KBaHgSb (space group F-43m), (110)-oriented surface, t<sub>film</sub> = 14.4 Å; N12-SX; EA: 2.02 eV
Pb3Sn3SeTe5 (space group P2/m), (110) surface, 11.6 Å film; r²SCAN; EA: 4.03 eV
tetragonal Cu<sub>2</sub>CdGeSe<sub>4</sub>, (100)-oriented surface, t<sub>film</sub> = 5.7 Å; r²SCAN; EA: 4.42 eV
InAlAs2 (space group P3m1), (11-20) surface, 4.1 Å film; GGA-PBEsol; EA: 3.70 eV
LiSrP (space group P6<sub>3</sub>/mmc), (11-20)-oriented surface, t<sub>film</sub> = 4.3 Å; GGA-PBEsol; EA: 2.09 eV
LaNbO<sub>4</sub> (space group P2/c), (010)-oriented surface, t<sub>film</sub> = 17.0 Å; r²SCAN; EA: 3.21 eV
ScBiO<sub>3</sub> (space group Pnma), (100)-oriented surface, t<sub>film</sub> = 8.8 Å; r2SCAN+D3(BJ)-ATM; EA: 3.17 eV
PbO<sub>2</sub> (space group Pnnm), (010)-oriented surface, t<sub>film</sub> = 12.5 Å; HSEsol+SOC; EA: 7.72 eV
Ga<sub>2</sub>AlAsSe<sub>3</sub> (space group Cm), (010)-oriented surface, t<sub>film</sub> = 9.7 Å; WC (remark: doubtful: the cell's symmetry or starting geometry may have kept it from a lower structure); EA: 4.25 eV
VPt4S3Se7 (space group Cm), sheet, 1 layer; rVV10 (remark: doubtful); EA: 4.91 eV
CsZnInP<sub>2</sub> (space group C2/m), (010)-oriented surface, t<sub>film</sub> = 4.2 Å; HISS; EA: 2.16 eV
SrZnOTe (space group Cmc2<sub>1</sub>), (100)-oriented surface, t<sub>film</sub> = 10.6 Å; HSE; EA: 2.35 eV
Rb<sub>2</sub>Sb<sub>2</sub>Al<sub>2</sub>O<sub>7</sub> (space group P-3m1), (10-11)-oriented surface, t<sub>film</sub> = 12.7 Å; GGA-PBEsol; EA: 2.83 eV
CsBr3 (space group Pnma), (010) surface, 6.5 Å film; GGA-PBEsol; EA: 3.80 eV
Zn<sub>2</sub>In<sub>2</sub>O<sub>5</sub> (space group R3m), (11-20)-oriented surface, t<sub>film</sub> = 3.4 Å; r2SCAN+D3(BJ)-ATM; EA: 4.50 eV
Cs<sub>2</sub>Se (space group Fdd2), (010)-oriented surface, t<sub>film</sub> = 9.6 Å; r²SCAN; EA: 0.63 eV